With r2SCAN, we obtain for a neutral Sn-on-Cu antisite defect (Sn_Cu) (next to 1 Au, 2 Cu and 5 Sn) in AuCu₆Sn₅ (space group Pm) (24-atom simulation cell, with respect to the elemental phases) a formation energy of 0.6 eV.
With HSE06+D3(BJ), we obtain for Zr3TiTe8 (space group R-3m) (remark: doubtful: it includes the strain energy of another functional's geometry) a formation energy of -0.9 eV atom⁻¹.
With r2SCAN+D3(BJ), we obtain for the Cd₄HgSe₂Te₃ (010) surface (space group R3m) (film thickness 6.7 Å) a CBM depth below vacuum of 3.9 eV.
With HISS, we obtain for the (010) surface of σ-Ni2P2O7 (space group P21/c) (4.9 Å film) (remark: not the ground state) a calculated VBM–CBM gap of 5.5 eV.
Calculations on the Ni₃CuAl₂ (110) surface (space group P4/mmm) (film thickness 6.1 Å) with HSE06 (remark: doubtful: it includes the strain energy of another functional's geometry) yield a surface energy σ of 1.7 J m⁻².
Calculations on Rh on the Ni site (Rh_Ni) in BaNiO₂ (space group Cmcm) (1 of 8 replaced) with HSE06 yield a calculated largest spacing between adjacent energy levels near the Fermi level of 1.841 eV, a calculated gap between the highest occupied and lowest unoccupied levels of 1.841 eV, a total spin magnetic moment of the cell of 1 Bohr magnetons and a max. atomic spin moment m_s of 0.562 Bohr magnetons.
With SevenNet-0 (machine-learned potential), we obtain for Co on the Pt site (Co_Pt) (7-fold site) in SrPt₃Si₂ (space group P6₃/mmc) (1 of 18 replaced) a substitution energy of 0.8 eV.
With LDA, we obtain for ZrSn₂S₆ (space group P-31m) (remark: without LO-TO splitting) a highest phonon wavenumber at q = 0 (without LO–TO splitting) of 325 cm⁻¹.